Ag2Ga2S3O (C2, no. 5) | optPBE-vdW (remark: doubtful) | orientationally averaged effective hole mass (harmonic average) 0.389 m0
MgSeO4 (I-4, no. 82) | MACE-MPA-0 (machine-learned potential) | softest optical mode frequency at q = 0 (negative if unstable) 84.91 cm⁻¹
Cd5Zn3S3Se5 (P3m1, no. 156), As(S) defect (site 1 of 3), substitution level 1/9 | PET-OMat-S (machine-learned potential) | substitution energy 1.51 eV
Cs2SnZn2Te4(010) slab (C2/m, no. 12), 9.0 Å thick layer | r²SCAN | surface formation energy 0.22 J m⁻²
tetragonal YC2 (I4/mmm, no. 139), F(C) defect, substitution level 1/16 | WC (remark: doubtful: it includes the strain energy of another functional's geometry) | substitution energy -2.00 eV
Al2SiO5 (Pnnm), C substituting for O (site 4 of 4), 1 in 20 | HSE | cell parameter a 7.852 Å | unit cell dimension b 7.916 Å | lattice constant c 5.602 Å | average bond length at the dopant site (2 nearest neighbors) 1.880 Å | ΔV/V (per-atom volumes) 1.894 %
PtBiS(001) slab (P213, no. 198), 12.6 Å thick layer | GGA-PBEsol | work function 4.48 eV
CaGa4O7 (C2/c), Rh substituting for Ga (site 2 of 2), 1 in 8 | HSE (remark: doubtful) | computed maximum gap around the Fermi energy 2.463 eV
Sr2SeBr2 (R-3m, no. 166), 2D form, 1-layer slab | HSE06+BSE | binding energy of the first direct exciton 1.191 eV | energy of the first bright exciton 3.575 eV
Ta2Nb4CN5 (C2/m, no. 12), V(Nb)× defect (next to 6 N), 36-atom simulation cell, with respect to the elemental phases | PET-MAD-S 1.6 (machine-learned potential) | formation enthalpy 1.82 eV
Fe3Ge (Fm-3m), Cu substituting for Fe (next to 8 Fe), 8.33% Cu | r²SCAN | density of states within about 0.4 eV of the Fermi energy 0.755 states/eV per atom | spin polarisation of the electronic states near the Fermi level -50.84 % | net spin magnetic moment per cell 26.93 Bohr magnetons | highest spin magnetic moment among all atomic sites 2.760 Bohr magnetons
Al6P2As3Sb (P3m1, no. 156), S(As) defect (site 3 of 3), substitution level 1/9 | r²SCAN+D3(BJ)-ATM (remark: doubtful) | computed maximum gap around the Fermi energy 0.535 eV